r²SCAN predicts that Ba2Cu3GaSn4 (P-4m2) has a formation energy of -0.39 eV/atom. r²SCAN predicts that CaSbF5 (Cc) has a formation energy of -3.18 eV/atom. r²SCAN gives Y6CoS4 (Cmcm) a formation energy of -1.68 eV/atom. r²SCAN gives Heusler Pd2ZrIn a formation energy of -0.75 eV/atom. r²SCAN gives CaYRhPd (P4mm) a formation energy of -0.73 eV/atom. r²SCAN predicts that Ba2MgIn3 (Fmmm) has a formation energy of -0.49 eV/atom. r²SCAN predicts that MgIr6Ga5 (Cmmm) has a formation energy of -0.51 eV/atom. r²SCAN gives VNi2Ir8 (C2/m) a formation energy of -0.16 eV/atom. r²SCAN gives TiNi2Si2 (I4/mmm) a formation energy of -0.65 eV/atom. r²SCAN gives LiTl3Zr3S8 (R-3m) a formation energy of -1.37 eV/atom. r²SCAN predicts that FePdAu (I4mm) has a formation energy of -0.07 eV/atom. r²SCAN+U predicts that Ra2CuWO6 (I4/mmm) has a formation energy of -2.41 eV/atom. r²SCAN+rVV10 gives K2Cu2GeBr6 (C2/m) a formation energy of -0.95 eV/atom. r²SCAN predicts that NbFe2Ir (P4/mmm) has a formation energy of -0.17 eV/atom. r²SCAN gives SrRhSb (Pnma) a formation energy of -0.82 eV/atom. r²SCAN predicts that BaRu4Sn6 (I-42m) has a formation energy of -0.25 eV/atom.